DFT results

compound & space group & system & functional & result \\
\hline
MgTi$_{3}$N & Pm$\bar{3}$m, #221 & neutral N vacancy ($\mathrm{V_{N}}$) & r2SCAN & net magnetic moment of the vacancy supercell relative to the pristine supercell 3.34 μ_B \\
GdPdAl & P$\bar{6}$2m, #189 & (11$\bar{2}$1) surface plane & r2SCAN & surface formation energy 1.26 J/m² \\
CaMgAg & Pnma & (112) surface & r²SCAN+rVV10 & surface formation energy 0.86 J/m² \\
Fe4RhGa2 & R-3m & (10-11) surface & r2SCAN & surface formation energy 2.07 J/m² \\
RbBiSe2 & R-3m & - & r²SCAN+rVV10 & ΔH$_{f}$ -0.92 eV per atom \\
BaCuScTe$_{3}$ & Cmcm, #63 & no spin & r2SCAN & volume 29.6 Å3/atom \\
In$_{27}$BiP$_{26}$ & F$\bar{4}$3m, #216 & - & r²SCAN+rVV10 & shear modulus G 33 GPa; Young's modulus 85 GPa \\
BeAl2SiN4 & Pc & (210) surface & HSE06, as a correction to r²SCAN & ionization potential from the HSE06 hybrid functional 6.94 eV; electron affinity χ calculated with HSE06 0.52 eV \\